First-principles data

AlB3N2As2 [P3m1] by GFN1-xTB (tight binding) => lowest optical-branch frequency at the BZ center (negative for an imaginary mode) 101.0 cm⁻¹
LuRbSe2 [R-3m], +1.5% uniaxial strain along [0001] by SevenNet-0+D3(BJ) (machine-learned potential) => lowest optical-branch frequency at the BZ center (negative for an imaginary mode) 62.21 cm⁻¹
Nb4TaCrN6 [P3m1] by MACE-MPA-0 (machine-learned potential) => lowest optical-branch frequency at the BZ center (negative for an imaginary mode) 47.30 cm⁻¹
Sn3La2Na2O10 [I4/mmm] by PBEsol => lowest optical-branch frequency at the BZ center (negative for an imaginary mode) -96.20 cm⁻¹
CoMo7 [Cmmm] by MACE-MPA-0 (machine-learned potential) => lowest optical-branch frequency at the BZ center (negative for an imaginary mode) 97.45 cm⁻¹
cuprite (Cu2O), +1.2% biaxial strain in the (110) plane by PBEsol => lowest optical-branch frequency at the BZ center (negative for an imaginary mode) 59.78 cm⁻¹
HfPdO3 [R-3] by PET-OMat-S (machine-learned potential) => lowest optical-branch frequency at the BZ center (negative for an imaginary mode) 101.6 cm⁻¹
ZnSe [P6_222] by Stillinger-Weber (force field) => lowest optical-branch frequency at the BZ center (negative for an imaginary mode) 77.76 cm⁻¹
SnCdS2 [P4/mmm], +2% uniaxial strain along [100] by PBEsol => lowest optical-branch frequency at the BZ center (negative for an imaginary mode) 49.31 cm⁻¹
ZnHg2Te3 [Imm2], +1.5% biaxial strain in the (010) plane, other dimensions held by PET-OMAD-S+D3(BJ) (machine-learned potential) => lowest optical-branch frequency at the BZ center (negative for an imaginary mode) 18.47 cm⁻¹
Sn2Si4CGe5 [P1] by GFN1-xTB (tight binding) => lowest optical-branch frequency at the BZ center (negative for an imaginary mode) 35.22 cm⁻¹
full-Heusler Ru2MnGe by r2SCAN (remark: not the ground state) => lowest optical-branch frequency at the BZ center (negative for an imaginary mode) 193.2 cm⁻¹
CaHCl [P6_3/mmc] by PBE => lowest optical-branch frequency at the BZ center (negative for an imaginary mode) 109.5 cm⁻¹
ordered CaZr0.5Ti0.5O3 [Pmm2] by MACE-MPA-0+D3(BJ) (machine-learned potential) => lowest optical-branch frequency at the BZ center (negative for an imaginary mode) 83.99 cm⁻¹
MoSeTe, two-dimensional crystal, -0.75% uniaxial strain in its plane, at right angles to a shortest lattice vector by Stillinger-Weber (force field) => lowest optical-branch frequency at the BZ center (negative for an imaginary mode) 136.4 cm⁻¹
GaBAsSb [P3m1] by PET-MAD-S 1.6 (machine-learned potential) (remark: doubtful: it relaxed to a cell whose proportions differ from the given one's by over 8%) => lowest optical-branch frequency at the BZ center (negative for an imaginary mode) 29.41 cm⁻¹